Computed values

| Formula | Space group | Functional | Result |
|---|---|---|---|
| AlGeTe | R3̄m, no. 166 | r2SCAN+rVV10 | conduction-band density-of-states effective mass 0.13 m_0; conduction-band effective DOS at room temperature 1.1e+18 cm^-3; energy separation to the next conduction band 1.17 eV; effective hole mass 0.34 m_0; m_h* (DOS) 0.53 m_0; N_v at room temperature 9.7e+18 cm^-3 |
| Ba6Fe8S15 | I4/m | r2SCAN | hole effective mass in the ab plane 24 m_0; c-axis hole mass m_h,c 14 m_0 |
| Sr₂Ag₃In₄Ge | P4̄m2, no. 115 | r2SCAN | width of the hyperbolic frequency range 0.00 eV; mean interband ε″ (800–2500 nm) 38 |
| LaCoSn₂Bi | P4/mmm, no. 123 | r2SCAN+rVV10 | bandgap calculated with spin–orbit coupling (SOC) 0.00 eV |